Calculated properties

## clean TiN(100), reaction Hf(NO3)4 → HfN3O9* + NO3* (in which further bonds part too), in-plane cell area 1.16 nm², pressure of the gas 10 Pa
transition-state theory on rev-vdW-DF2//r²SCAN+rVV10 results
remark: this method missed its lab check on sticking probabilities; a lower, reacted state exists; an upper limit; no saddle was found
log10 of the reactive sticking coefficient at 250 °C: 0.0

## metathesis reaction IrCl3 + Si2H6 → IrHCl2 + SiH3SiH2Cl in the gas phase
transition-state theory with Eckart tunneling on ωB97M-V//ωB97X-D3(BJ) results
remark: not checked against measurements; in ωB97M-V at 300 °C it's limited by collisions, so only an upper bound; overstated, as the saddle lies below the reactants; strong spin-orbit coupling is left out
log10 of the fraction of collisions leading to reaction at 100 °C (high-pressure limit): 0.0
log10 of the fraction of collisions leading to reaction at 200 °C (high-pressure limit): 0.0
log10 of the fraction of collisions leading to reaction at 300 °C (high-pressure limit): 0.0
log10 of the fraction of collisions leading to reaction at 400 °C (high-pressure limit): -0.1

## amorphous WO3 surface bearing 4.1 OH groups per square nanometer, a model of the native oxide on W metal, reaction O-H* + Hf(NO3)4 → O-Hf(NO3)3* + HNO3, in-plane cell area 1.46 nm², pressure of the gas 10 Pa
transition-state theory on optB88-vdW//r²SCAN+rVV10 results
remark: r2SCAN+rVV10 missed its lab check on sticking probabilities; a higher saddle may lie on the way; an upper limit; no saddle was found; one patch of a glass that a learned potential made; the path is probably at a poor site
log10 of the reactive sticking coefficient at 250 °C: 0.0

## oxidative addition reaction RhCl3 + NH3 → RhH(NH2)Cl3 in the gas phase
transition-state theory with Eckart tunneling on ωB97M-V//ωB97X-D3(BJ) results
remark: this method missed its lab check on rates; a ground state's spin is unsure; needs a change of spin, so may be far slower; may be far slower at low pressure; the pair may be trapped as a complex
log10 of the per-collision reaction probability at 100 °C for the triplet pathway in the high-pressure limit: -14.9
log10 of the per-collision reaction probability at 200 °C for the triplet pathway in the high-pressure limit: -12.6
log10 of the per-collision reaction probability at 300 °C for the triplet pathway in the high-pressure limit: -11.1
log10 of the per-collision reaction probability at 400 °C for the triplet pathway in the high-pressure limit: -9.9

## gas-phase reaction Al(CH3CH(CH3)O)(CH3)2 + SiH3NHSiH3 → Al(N(SiH3)2)(CH3)2 + CH3CH(CH3)OH, second reactant: a molecular model of an imide bridge; surface modeled: silicon nitride
transition-state theory with Eckart tunneling on ωB97M-V//ωB97X-D3(BJ) results
remark: not checked against measurements; overstated, as the saddle lies below the reactants
log10 of the fraction of collisions leading to reaction at 100 °C (high-pressure limit): -5.0
log10 of the fraction of collisions leading to reaction at 200 °C (high-pressure limit): -4.7
log10 of the fraction of collisions leading to reaction at 300 °C (high-pressure limit): -5.1
log10 of the fraction of collisions leading to reaction at 400 °C (high-pressure limit): -5.3

## bare W(110), reaction MoCl5 → MoCl4* + Cl* at a full inhibitor layer of 1-hexene (bound by BuCHCH2 → C6H11* + ½ H2; 3.4 per nm²), 1.48 nm² cell, gas at 10 Pa
transition-state theory on rev-vdW-DF2//r²SCAN+rVV10 results
remark: not checked against measurements; from a constrained structure, not a true saddle; the inhibitors move aside, over an unknown barrier; the rate leaves out the wait in a deeper state, so may be far too fast; the top may be a constrained point on the way into the layer; with estimated vibrations
log10 of the reactive sticking coefficient at 400 °C: 0.0

## amorphous Si3N4 with 4.3 NH2 and 4.3 NH per nm², reaction N-H* + Hf(NMe2)4 → N-Hf(NMe2)3* + HNMe2 (Hf(NMe2)4 = tetrakis(dimethylamido)hafnium) at a full inhibitor layer of 1,2,4-triazole (bound by triazole + NH2* → C2H2N3* + NH3; 3.4 per nm²), 1.16 nm² cell, gas at 10 Pa
transition-state theory on optB88-vdW//r²SCAN+rVV10 results
remark: not checked against measurements; its edge-sharing tetrahedra may be unusually reactive; no saddle was found; one patch of a glass that a learned potential made; the products lie above the transition state; the slab has a lower form; with estimated vibrations
log10 of the reactive sticking coefficient at 250 °C: -12.0

## oxidative addition reaction RhH(CO)3 + HCl → RhH2Cl(CO)3 in the gas phase
transition-state theory with Eckart tunneling on ωB97M-V//ωB97X-D3(BJ) results
remark: this method missed its lab check on rates; may be far slower at low pressure
log10 of the fraction of collisions leading to reaction at 100 °C (high-pressure limit): -10.5
log10 of the fraction of collisions leading to reaction at 200 °C (high-pressure limit): -9.1
log10 of the fraction of collisions leading to reaction at 300 °C (high-pressure limit): -8.2
log10 of the fraction of collisions leading to reaction at 400 °C (high-pressure limit): -7.5